Calculated properties

O interstitial near the amorphous Al₂O₃/amorphous InGaZn₄O₇ interface, interface 1, 6.7 Å deep in a-InGaZn₄O₇, charge +2 bonded to 2 O, charge -2 bonded to 1 Ga + 1 In + 2 Zn; HSE06 (remark: one site in one model); total spin magnetisation in charge state +2 0.00 Bohr magnetons; minimum bond length at the O atom (O–O bond), charge state +2 1.410 angstrom; IAO charge on the oxygen atom (q = +2) -0.03 e
interstitial hydrogen close to the interface of a HfO₂/SiO₂ bilayer on (001)-oriented Si₀.₇₅Ge₀.₂₅ biaxially strained to the Si lattice constant, 0.1 Å into the Si0.75Ge0.25 from interface 1, the upper (001) face of Si0.75Ge0.25 against SiO2, bonded to 1 Ge + 1 Si at charge +1, bonded to 1 Si at charge -1; HSE06 (remark: one site in one model); total spin magnetisation in charge state -1 0.00 Bohr magnetons; shortest bond length of the H atom, to Si, charge state -1 1.545 angstrom; IAO charge on the hydrogen atom (q = -1) -0.22 e
N vacancy plus H close to the interface between Si₃N₄ and a polar face of GaN, depth 1.2 Å in a-Si₃N₄ from interface 1 with the Ga face (0001) of GaN; HSE06 (remark: one site in one model; the passivant doesn't stay bonded at the defect); total spin magnetisation in charge state +2 0.00 Bohr magnetons; shortest bond length of the H atom, to N, charge state +2 1.043 angstrom; IAO charge on the hydrogen atom (q = +2) 0.31 e
substitutional Te at one S site next to a vacant S site in the same S plane of freestanding single-layer 2H-MoS₂; HSE06 (remark: such sites, shapes and spins missed their lab check); total magnetic moment (spin only) in charge state -1 1 Bohr magnetons; nearest-neighbor Te–Mo distance in charge state -1 2.68 angstrom; net Bader charge of Te in the -1 charge state -0.18 e
interstitial H near the interface of SiO2 on the polar faces of 4H-SiC (model 3), 0.1 Å into the amorphous SiO2 from interface 2, the C face, (000-1), of 4H-SiC against SiO2, bonded to 1 C at charge +1, bonded to 1 Si at charge -1; HSE06 (remark: one site in one model); total spin magnetisation in charge state 0 1 Bohr magnetons; shortest bond length of the H atom, to C, charge state 0 1.072 angstrom; IAO charge on the hydrogen atom (q = 0) 0.20 e; largest Hirshfeld-projected spin on any one atom, an Si atom, charge state 0 0.60 Bohr magnetons
one F atom on free-standing monolayer h-BN with an O-substituted single B vacancy (its 3 rim atoms replaced by O), at the landing position; rev-vdW-DF2 on r²SCAN+rVV10 geometries; net magnetic moment 1 Bohr magnetons
1H-MoS₂ monolayer (free-standing) with two nearest-possible S vacancies on opposite faces, plus one F atom, at the top of the permeation barrier; rev-vdW-DF2 on r²SCAN+rVV10 geometries (remark: bonds of the sheet break open); net magnetic moment 1 Bohr magnetons; magnitude of the largest atomic moment opposing the main one, in its PAW sphere 0.79 Bohr magnetons; largest magnitude among the atomic moments, PAW sphere 0.85 Bohr magnetons
interstitial O near the interface of Al2O3 on cation-terminated In0.5Ga0.5As(001), 0.7 Å into the In0.5Ga0.5As from interface 2, the lower cation-terminated (001) face of In0.5Ga0.5As against Al2O3, bonded to 1 As + 1 In at charge +2, bonded to 1 Al + 1 Ga + 1 In at charge -2; HSE06 (remark: one site in one model); total spin magnetisation in charge state +2 0.00 Bohr magnetons; shortest bond length of the O atom, to As, charge state +2 1.659 angstrom; IAO charge on the oxygen atom (q = +2) -0.70 e